compound & space group & functional & result \\
\hline
AcO₂H & P2₁ & DFT-r2SCAN & nearest-neighbour bond length d(O–H) 0.97 Å; nearest-neighbour bond length d(Ac–O) 2.48 Å \\
Ca-Pd-Au compound Ca₈Pd₃Au₂ & Cmmm & DFT-r2SCAN & nearest-neighbour bond length d(Ca–Pd) 3.02 Å; nearest-neighbour bond length d(Ca–Au) 3.09 Å \\
calcium aluminum nitride (Ca₄AlN) & Cmcm & r²SCAN+rVV10 & nearest-neighbour bond length d(Ca–N) 2.30 Å; nearest-neighbour bond length d(Ca–Al) 3.29 Å \\
Ca-Ag-Zn compound Ca₂AgZn₃ & Cm & DFT-r2SCAN & shortest Zn–Zn bond length 2.59 Å; nearest-neighbour bond length d(Ag–Zn) 2.67 Å; nearest-neighbour bond length d(Ca–Ag) 3.12 Å; nearest-neighbour bond length d(Ca–Zn) 3.12 Å \\
Ti-Pd-Sn compound Ti₆Pd₅Sn & Cmmm & DFT-r2SCAN & nearest-neighbour bond length d(Ti–Pd) 2.73 Å; shortest Pd–Pd bond length 2.82 Å; nearest-neighbour bond length d(Pd–Sn) 2.84 Å \\
cesium barium arsenide (CsBaAs₃) & C2/m & r²SCAN+rVV10 & shortest As–As bond length 2.47 Å; nearest-neighbour bond length d(Ba–As) 3.23 Å; nearest-neighbour bond length d(Cs–As) 3.53 Å \\
Ca-Au-Ga compound Ca₄AuGa & C2/c & DFT-r2SCAN & nearest-neighbour bond length d(Ca–Au) 3.01 Å; nearest-neighbour bond length d(Ca–Ga) 3.09 Å \\
W-Cr-Ru-Pt compound WCrRuPt & Pmmm & DFT-r2SCAN & nearest-neighbour bond length d(Cr–Pt) 2.68 Å; nearest-neighbour bond length d(W–Ru) 2.68 Å \\
RhCuAgZn & F-43m & DFT-r2SCAN & nearest-neighbour bond length d(Cu–Ag) 2.61 Å; nearest-neighbour bond length d(Rh–Zn) 2.61 Å \\
Ag-Ga-Al compound Ag₂Ga₃Al₃ & C2/m & DFT-r2SCAN & nearest-neighbour bond length d(Ag–Al) 2.61 Å; shortest Ga–Ga bond length 2.63 Å; shortest Al–Al bond length 2.64 Å \\
lanthanum yttrium ruthenium silicide (LaYRu₂Si₂) & P4mm & DFT-r2SCAN & nearest-neighbour bond length d(Ru–Si) 2.42 Å; nearest-neighbour bond length d(Y–Ru) 2.93 Å; nearest-neighbour bond length d(La–Ru) 3.12 Å \\
K3TlPo2 & Ibam & r²SCAN+rVV10 & nearest-neighbour bond length d(Tl–Po) 3.48 Å; nearest-neighbour bond length d(K–Po) 3.49 Å \\
Sr2NiHfS5 & Cmc21 & DFT-r2SCAN & nearest-neighbour bond length d(Ni–S) 2.23 Å; nearest-neighbour bond length d(Hf–S) 2.49 Å; nearest-neighbour bond length d(Sr–S) 2.92 Å \\
cesium lithium thorium sulfide (Cs₃LiTh₂S₆) & C2/m & r²SCAN+rVV10 & nearest-neighbour bond length d(Th–S) 2.80 Å; nearest-neighbour bond length d(Li–S) 2.88 Å; nearest-neighbour bond length d(Cs–S) 3.45 Å \\
Ti4Ir3Cu & Fmmm & DFT-r2SCAN & nearest-neighbour bond length d(Ti–Ir) 2.66 Å; nearest-neighbour bond length d(Ti–Cu) 2.68 Å \\
barium cadmium plutonium oxide (Ba₃CdPu₂O₉) & P321 & r²SCAN+U & nearest-neighbour bond length d(Pu–O) 2.08 Å; nearest-neighbour bond length d(Cd–O) 2.29 Å; nearest-neighbour bond length d(Ba–O) 2.75 Å \\
AuSe₆Cl₂ & P1̄ & r²SCAN+rVV10 & shortest Se–Se bond length 2.33 Å; nearest-neighbour bond length d(Au–Cl) 2.45 Å \\
CsBF₄ & Pnma & DFT-r2SCAN & nearest-neighbour bond length d(B–F) 1.40 Å; nearest-neighbour bond length d(Cs–F) 3.07 Å \\
potassium actinium palladium oxide (KAcPdO₃) & C2/m & DFT-r2SCAN & nearest-neighbour bond length d(Pd–O) 2.03 Å; nearest-neighbour bond length d(Ac–O) 2.50 Å; nearest-neighbour bond length d(K–O) 2.81 Å \\
Ba3Zn2Sb2As2 & C2/m & r²SCAN+rVV10 & nearest-neighbour bond length d(Zn–As) 2.55 Å; nearest-neighbour bond length d(Zn–Sb) 2.78 Å; nearest-neighbour bond length d(Ba–As) 3.24 Å \\
Y-Ru-Ga compound Y₂Ru₂Ga & Immm & DFT-r2SCAN & shortest Ru–Ru bond length 2.52 Å; nearest-neighbour bond length d(Ru–Ga) 2.61 Å; nearest-neighbour bond length d(Y–Ru) 2.94 Å \\
Sr₄SbTe₂Br & I4/mmm & r²SCAN+rVV10 & nearest-neighbour bond length d(Sr–Sb) 3.21 Å; nearest-neighbour bond length d(Sr–Br) 3.30 Å; nearest-neighbour bond length d(Sr–Te) 3.30 Å \\
SnTi₄C₂As & P6̄m2 & DFT-r2SCAN & nearest-neighbour bond length d(Ti–C) 2.14 Å; nearest-neighbour bond length d(Ti–As) 2.60 Å; nearest-neighbour bond length d(Ti–Sn) 2.96 Å \\
V-W-Mo compound V₂W₃Mo₂ & C2/m & DFT-r2SCAN & nearest-neighbour bond length d(V–Mo) 2.66 Å; nearest-neighbour bond length d(W–Mo) 2.66 Å; nearest-neighbour bond length d(V–W) 2.68 Å \\